1. gaseous In(NHMe)3, name: tris(methylamido)indium: binary-encounter-Bethe (BEB) theory on G0W0 levels//ωB97X-D3(BJ) (remark: not checked against measurements) electron-impact total ionization cross section (TICS) at 70 eV 22.2 Å², electron-impact total ionization cross section (TICS) at 100 eV 21.7 Å², electron-impact total ionization cross section (TICS) at 200 eV 17.5 Å², electron-impact total ionization cross section (TICS) at 500 eV 10.5 Å², electron-impact total ionization cross section (TICS) at 1000 eV 6.40 Å²
2. bare (111)-oriented aluminum surface, surface Al atom (bonded to 7 Al, and to C of the adsorbate; 0.4 Å above the adsorbate-free surface's top heavy atom) beside intact adsorbed hexafluoroacetylacetone (enol), adsorbed at an areal density of 0.91/nm²: r²SCAN on r²SCAN+rVV10 geometries ground-state Bader charge of Al 0.64 e, net Bader charge of the core-ionized aluminum atom, core-hole charge included -0.66 e
3. phosphorus occupying an indium lattice site near the interface of Al2O3 on In-terminated InP(001), depth 3.0 Å into InP from interface 1 (top cation-terminated InP(001)/Al2O3 interface), bonded to 4 P: r2SCAN (remark: one site in one model; includes a wider rearrangement of the stack; not converged with the cell's size; the same calculation in HSE06 missed its lab check) Fermi level position above the InP VBM where the stable charge state changes between +2 and 0 0.28 eV
4. bare (110)-oriented molybdenum surface, ordered monolayer of the thiol C7H8S (R-SH → RS* + ½ H2, R = benzyl): r²SCAN+rVV10 on rev-vdW-DF2 geometries (remark: this kind of calculation missed its lab check) surface coverage that minimizes the energy per molecule (out of 3.58, 4.09 and 4.77) 3.58 molecules/nm²
5. α-Al2O3(0001) (hydroxylated, bridging OH: 15.3 nm⁻²), band of the bend of OH bonded to two Al (mixed with the bend of OH bonded to two Al and Hf; the 3rd highest in wavenumber of 3 such; one mode per cell) at the reacting site before the step O-H* + (O)2HfCl2* → (O)3HfCl* + HCl (earlier: HfCl4 binds at O-H and loses Cl as HCl, then the grafted group loses Cl as HCl to another O-H), A_cell = 1.4 nm²: rev-vdW-DF2 (remark: such values missed their lab check in r2SCAN+rVV10) harmonic frequency 813 cm-1
6. P_Si defect near the polar-face SiO2/4H-SiC interface, 5.8 Å deep in 4H-SiC, interface 1, Si-face (0001) 4H-SiC/SiO2: TASK (remark: one site in one model; shallow levels aren't counted) thermodynamically stable charge state over the entire 4H-SiC band gap 1 e
7. SiO2 on (001) silicon, Si atom (bonded to 3 O at 1.64 to 1.69 Å and 1 S at 2.00 Å; bonded to the added S; 3.1 Å into the amorphous SiO2 from the interface) at a Si dangling bond (backed by three O) with added S (charge -1; 2.9 Å into the amorphous SiO2 from the interface) in a stack: r²SCAN ΔSCF on HSE06 geometries (remark: atoms' shifts narrowly missed their lab check; one small model of the interface; the frozen core made Si's shifts 12% too large in test molecules; includes this model's interface dipole) Si 2p core-level binding-energy shift ΔE_B from the average peak position inside the pristine silicon 1.92 eV
8. cubic carbon (C) in Fd-3m, Zn_C, charge +1, spin 3/2, about Td symmetry, nucleus: C with 3 C at 1.50 Å and 1 Zn at 1.82 Å, with the most spin, mean of 4 alike: r²SCAN on HSE06 geometries (remark: in a test radical the isotropic part was over 25% off the all-electron value) ¹³C Fermi contact term a 22.5 MHz, b(¹³C) (where A∥ = a + 2b) 15.1 MHz
9. the gas-phase dissociative electron attachment e⁻ + SiMe3(iBu) → SiMe2(iBu) + CH3⁻: CCSD(T)//ωB97X-D3(BJ) (remark: not checked against measurements) thermodynamic energy threshold E_thr at 0 K 3.85 eV
10. TaN in P-6m2, I trapped at a vacancy of N: r2SCAN (remark: not checked against measurements; the small cell strains the interstitial, raising its energy; the small cell strains the trapped impurity, raising its energy) log₁₀(N_vac/N_host) for a trapped I fraction of 0.5 at T = 100 °C -113.0, log₁₀(N_vac/N_host) for a trapped I fraction of 0.5 at T = 400 °C -62.4, log₁₀(N_vac/N_host) for a trapped I fraction of 0.5 at T = 800 °C -39.0
11. the gas-phase ligand exchange RuOF4 + SiH2Cl2 → RuH(O)F3 + SiHCl2F: CCSD(T)//ωB97X-D3(BJ) (remark: not checked against measurements; its basis overbinds saddles with such heavy atoms, so the barrier is probably too low) activation enthalpy ΔH‡ at 298 K for the singlet pathway from isolated reactants 42.0 kJ mol⁻¹
12. zinc-blende InP in F-43m, Ge on P's site, charge 0, spin 1/2, about C1 symmetry, nucleus: In with 3 P at 2.56 to 2.58 Å and 1 Ge at 2.58 Å, 2.58 Å from the atom with the most spin: DD-PBE0 on HSE06 geometries (remark: sensitive to the k-mesh; the isotropic part lacks core polarization) isotropic hyperfine coupling constant a_iso for ¹¹⁵In -66.9 MHz, axial hyperfine parameter b for indium-115 (with A∥ = a + 2b) 3.01 MHz